Computed values

formula  symmetry  system  theory  remark  result
Zn3Mg2SSe4  P1  -  GGA-PBEsol  -  reciprocal of the direction-averaged inverse hole effective mass 0.351 mₑ; G_VRH 22.30 GPa; E_Hill 59.50 GPa; maximum phonon frequency at Γ (simulation cell) 331.4 cm-1; formation energy referenced to the I-4 phases of Zn5SSe4 and Mg5SSe4 14.08 meV per atom; Hill-averaged Poisson ratio 0.334
lanthanum aluminum tungsten oxide LaAlWO6  P312  -  HSE  doubtful  reciprocal of the direction-averaged inverse hole effective mass 1.534 mₑ
lutetium indium oxide Lu3InO6  R-3  -  GGA-PBEsol  doubtful  reciprocal of the direction-averaged inverse hole effective mass 2.665 mₑ
Ga4AlP3As2  F222  -  SG4  -  reciprocal of the direction-averaged inverse hole effective mass 0.206 mₑ
Zr2HfS3Se3  R3  -  OFR2  -  reciprocal of the direction-averaged inverse hole effective mass 0.323 mₑ
NaHClBr  Cm  -  TASK  -  reciprocal of the direction-averaged inverse hole effective mass 2.232 mₑ
B8P6SbAs  Amm2  -  r²SCAN  -  reciprocal of the direction-averaged inverse hole effective mass 0.266 mₑ; formation energy referenced to the I-42m phases of B4P3As and B4P3Sb 7.571 meV per atom
NaTaOCl4  C2/m  -  r2SCAN+rVV10  doubtful  reciprocal of the direction-averaged inverse hole effective mass 2.723 mₑ
indium gallium selenide InGaSe3  Cc  -  SOGGA  -  reciprocal of the direction-averaged inverse hole effective mass 0.305 mₑ
ordered SbSe1.5S0.5  Cm  -  r2SCAN+D3(BJ)  -  reciprocal of the direction-averaged inverse hole effective mass 0.307 mₑ; formation energy referenced to the C2/m phases of SbSe2 and SbS2 -1.847 meV per atom
Bi3Sb3S4Te5  P1  -  DFT-LDA  -  reciprocal of the direction-averaged inverse hole effective mass 0.282 mₑ
Mg4CdHgSe6  P1  -  HSE12  doubtful  reciprocal of the direction-averaged inverse hole effective mass 0.459 mₑ
Na3Ba3AsSb2  P-62m  -  GGA-PBEsol  -  reciprocal of the direction-averaged inverse hole effective mass 0.235 mₑ; G_VRH 19.82 GPa; E_Hill 48.74 GPa; elastic stiffness constant C11 50.62 GPa; elastic stiffness constant C12 16.73 GPa
titanium chloride TiCl2  R3m  sheet, 3-layer  rVV10  -  reciprocal of the direction-averaged inverse hole effective mass 0.665 mₑ
SnAt2  C2/m  -  r²SCAN  -  reciprocal of the direction-averaged inverse hole effective mass 0.475 mₑ
FeC6Sn2N6  P-3  sheet, 1 monolayer  TM  doubtful  reciprocal of the direction-averaged inverse hole effective mass 2.898 mₑ
hafnium platinum sulfide HfPt2S6  R-3  sheet, 3-layer  r2SCAN+D3(BJ)  -  reciprocal of the direction-averaged inverse hole effective mass 0.854 mₑ
K3In2Br5  I4/mmm  -  r²SCAN  -  reciprocal of the direction-averaged inverse hole effective mass 0.445 mₑ
Sb4S2SeTe3  Cm  sheet, 1 monolayer  mTASK  -  reciprocal of the direction-averaged inverse hole effective mass 0.590 mₑ
AlIn2Si3C3N3  P31m  -  r²SCAN  -  reciprocal of the direction-averaged inverse hole effective mass 0.512 mₑ; G_VRH 121.3 GPa; E_Hill 300.0 GPa; formation energy referenced to the P3m1 phases of AlSiCN and InSiCN -10.39 meV per atom; Hill-averaged Poisson ratio 0.236; empirically estimated Vickers hardness 18.32 GPa
La4H8BrCl3  Pm  -  rev-vdW-DF2  -  reciprocal of the direction-averaged inverse hole effective mass 0.549 mₑ; formation energy referenced to the R-3m phases of LaH2Br and LaH2Cl 0.669 meV per atom
Ga5N3As2  C2  -  HSE  doubtful  reciprocal of the direction-averaged inverse hole effective mass 0.305 mₑ
rubidium niobium chloride RbNbCl6  R-3  -  MS0  -  reciprocal of the direction-averaged inverse hole effective mass 7.130 mₑ
Cd4BeSeS4  P1  -  GGA-PBEsol  -  reciprocal of the direction-averaged inverse hole effective mass 0.315 mₑ; G_VRH 22.34 GPa; E_Hill 60.12 GPa; maximum phonon frequency at Γ (simulation cell) 510.9 cm-1; formation energy referenced to the I-4 phases of BeCd4Se5 and BeCd4S5 2.517 meV per atom; Hill-averaged Poisson ratio 0.345